DFT results

## Nb2CoSi2 (Immm)
DFT-PBEsol results
bulk modulus: 222 GPa

## ReNi5 (P-62m)
PET-OMat-S (machine-learned potential) results
bulk modulus: 234 GPa